Relaxed structures from a DFT study of interstitial H near the interface of amorphous SiO2 on β-Ga2O3(010)

They can include metastable forms and reference structures, such as a clean host or a free molecule. Learned potentials proposed many of the starting structures, and made any amorphous part.

A periodic cell (Ga64HO176Si40, charge -1), relaxed in r2SCAN:
281
Lattice="12.2476 0 0 -2.7362 11.2917 0 0 0 24.9266" pbc="T T T"
O 1.218 3.074 0.202
O 8.739 5.126 0.34
Ga 9.817 6.698 0.447
O 9.954 2.719 0.459
Ga 6.728 5.1 0.528
O 7.66 10.489 0.515
Ga 4.124 0.892 0.687
Ga 0.218 4.519 0.696
O 8.422 8.044 0.746
O 6.121 1.339 0.824
O 5.237 4.188 0.756
O 4.601 7.036 0.776
O 3.981 9.62 0.762
O 1.139 6.096 0.851
O 2.209 0.616 0.981
O 0.535 8.772 0.992
Ga 5.578 10.362 0.983
Ga -2.171 11.161 0.976
Ga 2.887 6.394 1.212
O -1.5 6.81 2.035
Ga 0.421 7.439 2.241
Ga 2.916 9.546 2.209
O -2.227 9.747 2.177
O -0.046 1.124 2.26
O 3.773 2.108 2.323
O 7.831 3.235 2.349
Ga 4.448 3.817 2.287
O -0.696 4.125 2.283
O 6.919 5.909 2.263
O 6.343 8.939 2.322
O 1.789 10.951 2.337
Ga 7.11 1.544 2.407
Ga 1.848 1.752 2.391
Ga 9.77 3.418 2.435
Ga 5.659 7.221 2.388
O 8.36 0.185 2.488
O 3.159 5.131 2.518
O 2.473 7.724 2.485
Ga 8.278 9.052 2.476
Ga 7.229 4.593 3.736
O 9.19 4.84 3.701
O 0.839 6.159 3.747
Ga 9.892 6.549 3.692
Ga -1.095 9.944 3.706
Ga 11.217 0.883 3.764
O 9.929 2.183 3.814
O 1.498 2.885 3.768
O 8.598 7.86 3.847
O 0.056 8.553 3.794
O 3.968 9.655 3.82
O 2.275 0.393 3.872
Ga 4.283 0.681 3.867
O 6.108 1.3 3.91
O 5.424 3.975 3.861
Ga 0.336 4.331 3.925
O 4.732 6.969 3.914
Ga 5.791 10.217 3.933
O 7.82 10.414 3.858
Ga 2.877 6.361 3.999
O -0.069 1.085 5.329
Ga 1.775 1.717 5.32
O 7.716 3.179 5.349
O -0.915 4.009 5.285
H 1.319 4.525 5.296
O 6.986 5.694 5.347
O -1.449 6.736 5.293
Ga 0.374 7.391 5.349
Ga 2.985 9.407 5.344
O -2.074 9.705 5.29
O 8.338 0.066 5.447
Ga 7.108 1.426 5.434
O 3.769 1.994 5.364
Ga 9.634 3.346 5.372
Ga 4.43 3.75 5.414
Ga 5.753 7.045 5.447
O 2.357 7.647 5.408
O 6.342 8.834 5.371
Ga 8.347 9.08 5.374
O 1.746 10.754 5.388
O 3.327 5.214 5.457
Ga 0.385 4.257 6.638
O 9.893 2.13 6.849
O 9.177 4.715 6.844
Ga 9.781 6.47 6.818
O 8.569 7.862 6.829
Ga -1.073 9.869 6.836
O 2.302 0.328 6.888
Ga 4.256 0.608 6.921
Ga 11.193 0.853 6.858
O 6.077 1.187 6.934
O 1.528 2.79 6.86
Ga 7.211 4.496 6.876
O 0.133 8.511 6.904
O 3.959 9.569 6.908
Ga 5.814 10.123 6.908
O 7.835 10.38 6.879
O 5.38 3.898 6.993
O 0.897 6.071 6.958
Ga 2.915 6.288 6.993
O 4.783 6.891 6.996
O -0.644 3.961 8.21
Ga 1.774 1.636 8.299
O 7.73 3.085 8.349
Ga 9.772 3.35 8.296
Ga 8.334 9.057 8.33
O 8.309 0.034 8.422
O -0.031 0.949 8.389
O 7.086 5.674 8.412
O -1.507 6.644 8.388
Ga 0.349 7.242 8.422
O 6.331 8.819 8.409
Ga 2.958 9.355 8.447
O -2.071 9.613 8.376
Ga 7.057 1.37 8.477
O 3.766 1.963 8.48
O 3.147 5.07 8.479
Ga 5.826 7.009 8.523
O 2.37 7.595 8.452
O 1.722 10.716 8.491
Ga 4.433 3.756 8.616
O 10.094 2.1 9.819
O 1.439 2.75 9.802
Ga 0.279 4.168 9.76
O 9.336 4.559 9.752
O 8.505 7.789 9.763
Ga 11.252 0.735 9.939
Ga 7.36 4.35 9.876
O 0.887 5.888 9.944
Ga 9.715 6.385 9.889
Ga -1.086 9.694 9.926
Ga 5.793 10.133 9.862
O 7.809 10.344 9.898
O 2.258 0.178 9.962
Ga 4.206 0.66 9.977
O 6.026 1.19 10.009
Ga 2.887 6.294 9.973
O 4.784 6.893 10.015
O -0.064 8.219 10.019
O 3.941 9.61 9.979
O 5.507 4.099 10.099
O 7.864 3.105 11.246
Ga 1.756 1.632 11.253
Ga 9.743 3.204 11.282
O 2.379 7.544 11.342
Ga 8.116 8.761 11.292
O 3.605 1.843 11.411
O -0.627 3.813 11.387
O 3.479 5.076 11.365
Ga 5.307 5.748 11.371
O 7.236 5.714 11.399
O 9.911 9.568 11.383
O 8.174 0.124 11.489
Ga 6.999 1.554 11.548
O 6.284 9.137 11.513
O 0.054 0.815 11.599
Ga 0.578 7.131 11.633
Ga 3.059 9.2 11.57
O 9.856 6.156 11.701
O 1.601 10.373 11.792
Ga 3.466 3.498 12.15
O 1.658 3.145 12.536
Si 8.416 6.249 12.477
Si -2.253 10.756 12.484
Si 5.549 10.169 12.574
Si 0.31 4.117 12.742
O -0.049 8.474 12.719
O 0.599 5.668 12.777
O 8.141 7.783 12.829
O 9.824 2.304 12.874
O -0.711 11.051 12.876
O 5.919 1.534 12.979
O 4.133 9.576 12.981
Si 0.538 9.929 12.969
O 5.094 6.279 13.133
O 4.615 3.754 13.705
O 9.03 10.426 13.695
O 8.496 5.32 13.796
O 6.423 10.638 13.828
O -0.374 3.451 14.046
Si 5.746 2.543 14.176
Si 10.536 2.557 14.279
Si 4.553 5.39 14.318
O 1.071 9.98 14.502
O 7.1 3.273 14.566
Si 7.786 10.871 14.648
O 3.008 5.518 14.822
O 10.799 1.123 15.014
Si 8.303 4.261 14.989
O 9.616 3.406 15.296
O 5.087 1.823 15.44
O 5.538 5.441 15.573
O 1.299 7.492 15.611
Si 1.262 9.115 15.85
O 7.698 9.929 15.943
Si 2.332 6.315 16.079
O 7.941 4.971 16.39
O 7.077 7.406 16.426
O 2.674 9.546 16.506
O 5.191 9.221 16.575
Si 6.644 5.883 16.662
O 3.598 7.087 16.755
Si 6.759 8.934 16.797
Si 4.645 2.019 16.965
O 0.148 9.505 16.963
O 3.123 1.492 17.059
O 1.628 5.262 17.124
Si 3.822 8.642 17.177
O 4.712 3.578 17.41
O 5.598 1.19 17.976
O 6.119 5.607 18.174
O 0.824 1.912 18.307
O 10.544 2.196 18.399
O 6.992 9.115 18.368
O 8.786 11.011 18.449
Si 2.341 1.412 18.47
O 7.99 2.043 18.537
Si -0.006 9.699 18.566
Si 5.276 4.348 18.737
Si 1.092 5.48 18.667
O -0.518 5.391 18.79
O 3.716 8.631 18.799
Si 11.743 1.258 18.92
O 1.587 6.985 18.948
O -1.153 8.667 19.013
O -0.465 11.185 18.965
Si 6.53 1.753 19.181
Si 9.275 2.707 19.255
O 9.4 4.309 19.405
O 1.346 9.474 19.426
Si 7.862 10.014 19.353
O 3.118 2.351 19.522
O 6.07 3.251 19.627
Si 2.361 8.228 19.608
O 4.096 4.832 19.721
O 1.615 4.46 19.824
Si 10.573 5.297 19.925
O 9.84 6.705 20.14
Si 10.153 8.269 20.247
O 8.755 9.036 20.243
Si 3.002 3.769 20.311
O 6.463 0.719 20.407
O 6.928 10.866 20.355
O 11.682 1.199 20.556
O 9.279 2.132 20.769
O 2.643 7.823 21.127
Si 10.195 0.87 21.207
O -0.984 4.912 21.357
O -1.385 8.67 21.639
Si 5.752 0.381 21.834
O 4.241 0.943 21.813
O 3.241 3.419 21.87
O 3.215 10.101 22.14
Si 2.853 8.579 22.54
O 10.1 0.607 22.745
Si 3.448 2.017 22.769
Si 11.125 4.252 22.818
O -0.197 2.931 22.874
O 6.553 1.201 22.964
O 1.924 1.468 22.972
O 9.549 3.834 22.965
O 4.087 7.741 23.226
Si -1.874 8.722 23.167
O 8.825 9.299 23.331
O 1.512 8.432 23.43
O 10.332 7.248 23.767
Si 0.784 2.117 23.881
O 6.375 6.255 24.029
O -0.875 9.697 23.982
O 4.095 2.202 24.203
O -0.872 5.007 24.235
Si 5.301 7.422 24.219
O 6.236 8.802 24.278
Si 7.03 1.556 24.422
O 7.51 3.13 24.383
O 1.541 10.775 24.446
O -0.134 0.87 24.479
Ga 10.219 0.954 24.492
Si 9.018 3.717 24.466
Si 0.706 9.432 24.48
Si 7.819 9.088 24.556
O 8.354 0.634 24.765

A periodic cell (Ga64HO176Si40, charge -1), relaxed in r2SCAN:
281
Lattice="12.2476 0 0 -2.7362 11.2917 0 0 0 24.9266" pbc="T T T"
O 1.23 3.117 0.117
O 8.738 5.131 0.316
O 9.943 2.726 0.425
Ga 9.792 6.727 0.402
Ga 6.733 5.134 0.525
O 7.676 10.511 0.531
Ga 0.225 4.548 0.596
Ga 4.111 0.912 0.684
O 5.258 4.198 0.74
O 8.411 8.07 0.732
O 6.107 1.35 0.819
O 4.607 7.053 0.788
O 3.928 9.623 0.77
O 1.133 6.11 0.872
O 2.21 0.672 1.004
O 0.558 8.788 0.987
Ga 5.53 10.356 0.989
Ga -2.169 11.226 0.999
Ga 2.892 6.415 1.221
O -1.515 6.828 1.981
O -0.723 4.128 2.167
Ga 0.411 7.443 2.226
Ga 2.883 9.539 2.232
O -2.232 9.792 2.177
O -0.01 1.194 2.296
O 3.785 2.138 2.337
O 7.836 3.218 2.34
Ga 4.474 3.839 2.279
O 6.942 5.91 2.267
O 6.304 8.962 2.302
Ga 7.082 1.54 2.409
Ga 9.75 3.401 2.389
Ga 5.679 7.223 2.407
Ga 8.244 9.139 2.449
O 1.79 10.975 2.35
O 8.336 0.189 2.493
Ga 1.886 1.785 2.458
O 3.176 5.138 2.499
O 2.442 7.709 2.514
Ga 9.767 6.59 3.583
Ga 0.266 4.313 3.745
O 9.234 4.822 3.683
Ga -1.083 9.954 3.697
Ga 11.226 0.889 3.779
O 10.013 2.261 3.83
O 1.54 2.991 3.829
O 5.468 3.961 3.845
Ga 7.267 4.561 3.752
O 0.857 6.065 3.819
O 8.479 7.893 3.779
O 0.096 8.57 3.756
O 3.945 9.63 3.842
O 7.798 10.45 3.835
O 2.279 0.42 3.879
Ga 4.31 0.674 3.9
O 6.129 1.31 3.94
O 4.739 6.957 3.926
Ga 5.773 10.217 3.942
Ga 2.869 6.329 4.017
O -1.592 6.915 5.1
O -0.053 1.078 5.329
Ga 1.777 1.724 5.34
O -0.675 4.031 5.287
O 7.035 5.689 5.336
Ga 0.267 7.416 5.337
O -2.073 9.738 5.27
O 3.787 1.976 5.369
O 7.798 3.197 5.354
Ga 9.765 3.429 5.382
Ga 4.493 3.707 5.405
O 3.323 5.112 5.394
Ga 5.803 7.038 5.432
O 2.303 7.56 5.449
O 6.363 8.828 5.371
Ga 8.38 9.027 5.386
Ga 2.946 9.333 5.361
O 1.749 10.729 5.391
O 8.354 0.059 5.457
Ga 7.161 1.451 5.45
O 9.971 2.17 6.828
O 1.491 2.836 6.811
Ga 0.37 4.356 6.819
O 9.303 4.741 6.831
O -0.084 6.207 6.833
Ga 10.068 6.482 6.836
O 8.68 7.833 6.837
Ga -1.098 9.919 6.843
O 2.298 0.373 6.887
Ga 4.276 0.582 6.927
Ga 11.21 0.831 6.859
O 6.102 1.178 6.929
Ga 7.297 4.514 6.871
O 0.172 8.637 6.891
O 3.956 9.516 6.901
Ga 5.821 10.093 6.906
O 7.854 10.361 6.878
O 5.451 3.882 6.979
Ga 3.072 6.153 7.016
O 4.852 6.846 6.987
H 1.749 5.19 7.126
Ga 1.784 1.699 8.274
O 7.773 3.062 8.347
Ga 9.78 3.323 8.33
O -0.657 3.941 8.321
Ga 8.358 8.997 8.331
O 8.327 0.011 8.414
O -0.011 0.974 8.388
O 7.115 5.629 8.437
Ga 0.285 7.288 8.412
O 2.329 7.495 8.367
O 6.34 8.798 8.385
Ga 2.922 9.278 8.421
O -2.078 9.646 8.397
Ga 7.078 1.344 8.474
O 3.787 1.949 8.465
O 1.742 10.695 8.48
Ga 4.562 3.688 8.643
O 3.392 5.074 8.592
O -1.607 6.804 8.604
Ga 5.871 6.979 8.551
O 10.097 2.07 9.841
O 1.476 2.774 9.804
Ga 0.289 4.174 9.843
O 9.335 4.529 9.803
O 8.381 7.765 9.81
Ga 11.267 0.71 9.929
Ga 7.386 4.31 9.919
O 0.915 5.89 9.935
O 3.931 9.571 9.94
Ga -1.061 9.689 9.925
Ga 5.794 10.103 9.853
O 7.805 10.33 9.912
O 2.278 0.176 9.966
Ga 4.212 0.621 9.976
O 6.031 1.179 9.996
Ga 2.935 6.27 9.994
Ga 9.598 6.368 9.985
O 0.089 8.313 10.006
O 4.842 6.91 10.054
O 5.559 4.042 10.168
Ga 1.782 1.625 11.239
O 7.884 3.07 11.288
Ga 9.756 3.164 11.316
O 2.424 7.526 11.339
Ga 8.094 8.772 11.323
O 3.629 1.832 11.405
O -0.616 3.787 11.438
O 3.52 5.083 11.421
Ga 5.336 5.76 11.416
O 9.922 9.541 11.379
O 8.154 0.11 11.478
O 7.249 5.688 11.46
O 6.263 9.132 11.525
O 0.081 0.802 11.581
Ga 6.981 1.538 11.551
Ga 0.623 7.119 11.617
Ga 3.074 9.196 11.552
O 9.83 6.138 11.783
O 1.616 10.37 11.781
Ga 3.504 3.481 12.154
O 1.687 3.131 12.542
Si -2.241 10.742 12.469
Si 8.396 6.255 12.556
Si 5.536 10.173 12.579
O -0.019 8.451 12.705
Si 0.342 4.099 12.778
O 0.631 5.652 12.772
O 9.857 2.285 12.912
O 8.12 7.799 12.869
O -0.701 11.025 12.874
O 5.919 1.518 12.993
O 4.118 9.581 12.984
Si 0.554 9.912 12.956
O 5.122 6.298 13.178
O 4.653 3.751 13.714
O 9.021 10.436 13.671
O 6.415 10.653 13.827
O 8.458 5.352 13.892
O -0.334 3.433 14.087
Si 5.767 2.53 14.19
Si 10.566 2.548 14.316
Si 4.574 5.381 14.337
O 1.086 9.964 14.489
O 7.135 3.23 14.591
Si 7.785 10.865 14.643
O 3.022 5.492 14.825
O 10.808 1.107 15.05
Si 8.31 4.24 15.041
O 9.648 3.416 15.321
O 5.092 1.819 15.45
O 5.551 5.42 15.6
O 1.306 7.474 15.597
Si 1.271 9.098 15.836
O 7.702 9.893 15.919
Si 2.332 6.294 16.07
O 7.931 4.91 16.459
O 7.113 7.372 16.455
O 5.196 9.168 16.541
O 2.682 9.526 16.497
Si 6.652 5.857 16.697
O 3.593 7.059 16.761
Si 6.765 8.904 16.782
O 0.156 9.49 16.947
Si 4.637 2.016 16.969
O 3.113 1.494 17.05
O 1.618 5.246 17.112
Si 3.827 8.616 17.166
O 4.703 3.574 17.422
O 5.58 1.183 17.987
O 6.101 5.607 18.205
O 0.811 1.9 18.29
O 10.532 2.199 18.386
O 6.962 9.124 18.354
O 8.762 11.011 18.431
Si 2.329 1.403 18.458
O 7.973 2.042 18.529
Si -0.007 9.688 18.548
Si 1.078 5.472 18.649
O -0.534 5.4 18.75
Si 5.259 4.342 18.753
O 3.718 8.618 18.789
Si 11.727 1.254 18.903
O 1.587 6.969 18.945
O -0.468 11.174 18.946
O -1.161 8.663 18.992
Si 6.519 1.75 19.183
Si 9.26 2.711 19.237
Si 7.839 10.015 19.338
O 9.377 4.314 19.372
O 1.342 9.459 19.414
O 3.095 2.339 19.519
O 6.056 3.243 19.64
Si 2.361 8.217 19.597
O 4.071 4.822 19.728
O 1.586 4.445 19.808
Si 10.556 5.301 19.882
O 9.833 6.709 20.127
Si 10.141 8.275 20.225
O 8.737 9.031 20.218
Si 2.971 3.758 20.304
O 6.912 10.866 20.349
O 6.464 0.714 20.408
O 11.67 1.192 20.54
O 9.274 2.14 20.754
O 2.647 7.82 21.121
Si 10.182 0.872 21.195
O -0.992 4.894 21.3
O -1.404 8.701 21.614
Si 5.743 0.381 21.829
O 4.235 0.948 21.804
O 3.206 3.413 21.865
O 3.207 10.101 22.135
Si 2.848 8.58 22.532
O 10.084 0.614 22.735
Si 3.432 2.013 22.76
O -0.228 2.911 22.829
Si 11.114 4.246 22.761
O 9.535 3.851 22.935
O 6.542 1.195 22.964
O 1.91 1.447 22.953
Si -1.894 8.745 23.142
O 4.082 7.754 23.234
O 8.809 9.334 23.318
O 1.504 8.441 23.42
O 10.287 7.259 23.714
Si 0.77 2.125 23.84
O 6.388 6.303 24.037
O -0.883 9.689 23.977
O -0.85 5.042 24.145
O 4.078 2.213 24.192
Si 5.297 7.455 24.231
O 6.218 8.849 24.293
Si 7.02 1.556 24.419
O 7.504 3.125 24.361
Si 9.003 3.723 24.431
O 1.516 10.798 24.436
O -0.145 0.899 24.488
Ga 10.204 0.954 24.482
Si 0.701 9.443 24.469
Si 7.813 9.12 24.551
O 8.34 0.626 24.77

A periodic cell (Ga64HO176Si40, charge -1), relaxed in r2SCAN:
281
Lattice="12.2476 0 0 -2.7362 11.2917 0 0 0 24.9266" pbc="T T T"
O 1.239 3.112 0.079
O 8.766 5.139 0.308
O 9.957 2.736 0.412
Ga 6.751 5.109 0.513
Ga 9.798 6.742 0.456
O 7.641 10.512 0.494
Ga 0.238 4.547 0.553
Ga 4.128 0.914 0.675
O 5.271 4.183 0.748
O 8.424 8.079 0.744
O 6.124 1.363 0.812
O 1.143 6.107 0.825
O 4.635 7.05 0.754
O 4.02 9.649 0.765
O 2.227 0.682 0.998
O 0.418 8.788 0.952
Ga 5.612 10.397 0.984
Ga -2.152 11.24 0.998
Ga 2.902 6.423 1.153
O -1.494 6.797 2.022
O -0.692 4.117 2.141
O 6.961 5.917 2.249
Ga 0.423 7.455 2.197
Ga 2.952 9.572 2.21
O -2.232 9.812 2.171
O 0.011 1.21 2.294
O 3.8 2.144 2.342
O 7.86 3.246 2.34
Ga 4.481 3.854 2.287
O 6.365 8.956 2.327
O 1.8 10.962 2.341
Ga 7.119 1.556 2.39
Ga 9.78 3.421 2.377
Ga 5.688 7.227 2.372
O 2.448 7.753 2.389
O 8.405 0.23 2.486
Ga 1.902 1.788 2.456
O 3.192 5.172 2.469
Ga 8.29 9.087 2.474
Ga 0.291 4.319 3.722
Ga 7.287 4.578 3.739
O 9.289 4.833 3.701
Ga 9.918 6.587 3.69
O -0.026 8.499 3.745
Ga -1.086 9.958 3.704
Ga 11.256 0.912 3.781
O 10.036 2.274 3.819
O 1.555 2.994 3.83
O 0.864 6.066 3.759
O 8.634 7.904 3.846
O 4.003 9.687 3.809
O 2.287 0.421 3.874
Ga 4.323 0.691 3.876
O 6.14 1.329 3.906
O 5.448 4.018 3.865
O 4.766 6.959 3.906
Ga 5.819 10.244 3.932
O 7.854 10.458 3.852
Ga 2.883 6.38 3.953
O 2.263 7.752 5.101
O -0.031 1.115 5.344
Ga 1.802 1.729 5.34
O 7.78 3.203 5.319
O -0.669 4.055 5.275
O 7.118 5.707 5.296
O -1.436 6.739 5.289
Ga 0.391 7.392 5.344
O 6.386 8.869 5.345
Ga 3.002 9.412 5.333
O -2.028 9.74 5.317
O 8.378 0.09 5.446
Ga 7.162 1.461 5.426
O 3.785 2.006 5.355
Ga 9.748 3.443 5.356
Ga 4.434 3.763 5.398
O 3.178 5.128 5.398
Ga 5.888 7.064 5.384
Ga 8.39 9.128 5.388
O 1.764 10.775 5.384
O 9.982 2.205 6.819
O 1.579 2.91 6.816
Ga 0.349 4.281 6.797
O 9.248 4.715 6.797
Ga 9.773 6.494 6.805
O 8.584 7.893 6.829
O 2.307 0.377 6.883
Ga 4.3 0.635 6.917
Ga 11.213 0.865 6.869
O 6.114 1.235 6.913
Ga 7.243 4.503 6.857
O 0.932 6.026 6.884
O 4.998 6.716 6.908
O 0.161 8.496 6.921
O 3.971 9.585 6.906
Ga -1.024 9.883 6.88
Ga 5.824 10.132 6.912
O 7.861 10.399 6.884
O 5.388 3.916 6.971
Ga 3.06 6.174 6.96
H 2.867 7.644 7.309
Ga 1.795 1.695 8.265
O 7.776 3.105 8.326
Ga 9.775 3.362 8.332
O -0.617 3.896 8.304
O -1.46 6.559 8.314
O 8.331 0.049 8.412
O 0.007 0.964 8.387
O 7.157 5.686 8.387
O 6.348 8.811 8.402
Ga 8.36 9.059 8.361
Ga 2.898 9.278 8.433
O -2.021 9.593 8.413
O 1.763 10.757 8.44
Ga 7.078 1.389 8.47
O 3.764 1.984 8.472
O 3.143 5.093 8.501
Ga 5.855 6.992 8.506
Ga 0.325 7.184 8.458
Ga 4.45 3.779 8.624
O 1.907 7.906 9.153
O 10.106 2.107 9.84
O 1.474 2.673 9.836
O 9.414 4.621 9.765
O 8.596 7.787 9.787
Ga 5.772 10.126 9.844
Ga 11.268 0.74 9.945
Ga 0.311 4.084 9.859
Ga 7.433 4.429 9.869
O 7.822 10.348 9.87
O 2.299 0.045 10.028
Ga 4.229 0.617 9.964
O 6.042 1.206 9.992
O 0.879 5.793 10.004
Ga 9.966 6.505 10.001
O 4.735 6.893 9.964
Ga -1.138 9.588 10.039
O 3.926 9.588 9.962
O 5.563 4.128 10.055
Ga 2.793 6.335 10.053
O -0.586 7.844 10.259
O 7.878 3.134 11.217
Ga 1.808 1.526 11.279
Ga 9.751 3.254 11.298
O 3.485 5.01 11.31
Ga 5.283 5.734 11.318
Ga 8.099 8.736 11.3
O 3.647 1.8 11.4
O 7.208 5.747 11.372
O 8.188 0.124 11.469
Ga 7.029 1.572 11.525
O -0.6 3.74 11.455
O 6.275 9.126 11.477
O 9.842 9.583 11.476
O 0.051 0.818 11.621
O 2.369 7.43 11.628
Ga 3.037 9.117 11.552
O 9.822 6.048 11.8
Ga 0.529 7.075 11.792
O 1.584 10.311 11.778
Ga 3.485 3.456 12.141
Si 8.362 6.229 12.498
Si 5.538 10.157 12.544
Si -2.276 10.783 12.549
O 1.694 3.09 12.555
Si 0.334 4.028 12.812
O 8.12 7.773 12.841
O -0.084 8.484 12.807
O 9.778 2.349 12.901
O 0.557 5.59 12.891
O 4.122 9.571 12.944
O -0.711 11.069 12.885
O 5.958 1.53 12.963
Si 0.539 9.932 12.99
O 5.074 6.259 13.088
O 4.642 3.733 13.687
O 8.321 5.315 13.827
O 9.06 10.5 13.807
O 6.433 10.588 13.796
O -0.33 3.314 14.097
Si 5.754 2.509 14.178
Si 10.497 2.556 14.31
Si 4.552 5.374 14.282
O 1.089 10.015 14.515
O 7.105 3.187 14.665
Si 7.74 10.871 14.684
O 3.009 5.499 14.793
Si 8.262 4.254 15.025
O 10.648 1.127 15.079
O 9.64 3.499 15.3
O 5.036 1.773 15.403
O 5.53 5.426 15.542
O 1.301 7.489 15.571
Si 1.251 9.108 15.84
Si 2.326 6.304 16.039
O 7.653 9.919 15.969
O 7.907 4.955 16.433
O 7.039 7.391 16.416
O 2.645 9.534 16.534
O 5.159 9.216 16.594
Si 6.607 5.871 16.658
O 3.583 7.072 16.738
Si 6.723 8.911 16.809
Si 4.613 1.978 16.932
O 0.116 9.464 16.944
O 3.095 1.445 17.035
O 1.615 5.253 17.082
Si 3.795 8.62 17.185
O 4.681 3.541 17.373
O 5.566 1.156 17.952
O 6.049 5.599 18.159
O 0.796 1.86 18.266
Si 2.313 1.363 18.443
O 10.516 2.133 18.354
O 6.962 9.06 18.384
O 8.765 10.952 18.439
O 7.962 1.998 18.498
Si -0.041 9.655 18.545
Si 1.068 5.446 18.621
Si 5.233 4.316 18.703
O -0.545 5.369 18.709
O 3.69 8.591 18.807
Si 11.719 1.205 18.883
O -0.495 11.141 18.949
O 1.57 6.935 18.958
O -1.195 8.627 18.984
Si 6.503 1.726 19.148
Si 9.251 2.662 19.203
O 9.372 4.266 19.321
O 1.306 9.425 19.413
Si 7.837 9.968 19.354
O 3.084 2.301 19.501
O 6.046 3.227 19.587
Si 2.331 8.19 19.607
O 4.05 4.787 19.689
O 1.569 4.403 19.77
Si 10.542 5.258 19.836
O 9.801 6.656 20.087
Si 10.122 8.218 20.221
Si 2.957 3.724 20.275
O 8.729 8.996 20.255
O 6.905 10.834 20.347
O 6.452 0.704 20.387
O 11.664 1.166 20.52
O 9.265 2.11 20.728
O 2.619 7.812 21.133
Si 10.179 0.849 21.176
O -1.002 4.848 21.253
O -1.398 8.597 21.608
Si 5.755 0.373 21.82
O 4.241 0.923 21.801
O 3.202 3.39 21.838
O 3.228 10.095 22.136
Si 2.867 8.572 22.535
O 10.094 0.593 22.717
Si 3.436 1.997 22.743
Si 11.118 4.21 22.719
O -0.234 2.867 22.793
O 6.551 1.209 22.946
O 1.918 1.426 22.939
O 9.536 3.827 22.912
Si -1.851 8.734 23.142
O 4.11 7.733 23.205
O 8.85 9.317 23.323
O 1.55 8.428 23.459
Si 0.775 2.109 23.815
O 10.372 7.287 23.803
O -0.832 9.747 23.872
O 6.403 6.254 24.009
O -0.828 5.012 24.089
O 4.087 2.203 24.174
Si 5.333 7.426 24.191
O 6.261 8.804 24.237
Si 7.026 1.577 24.403
O 7.509 3.153 24.361
Si 9.022 3.735 24.418
O -0.138 0.889 24.483
Ga 10.213 0.969 24.453
Si 7.832 9.113 24.536
Si 0.704 9.446 24.459
O 1.563 10.776 24.467
O 8.352 0.665 24.753
